[r2SCAN+rVV10] OH-terminated α-cristobalite SiO2(101) with 4.9 single Si-OH groups per nm², band of the torsion of OH bonded to Si (mixed with the bend of OH bonded to Hf; one mode per cell) at the reacting site after the step Hf-O-H* + Ti(OMe)4 → Hf-O-Ti(OMe)3* + MeOH (earlier: HfCl4 binds at O-H and loses Cl as HCl, then H2O replaces the grafted group's Cl with OH, releasing HCl (three times)), cell covering 1.6 square nanometres (remark: such values missed their lab check in r2SCAN+rVV10; the product may have lower forms): band position (harmonic approximation) = 980 1/cm, harmonic vibrational frequency upon H-to-D isotopic substitution = 713 1/cm